At the LDA level, an atomically thin sheet of gallium monoselenide (two layers, turned 180°, Se over a hollow) shows an interlayer binding energy E_b of the two sheets of 0.143 J/m².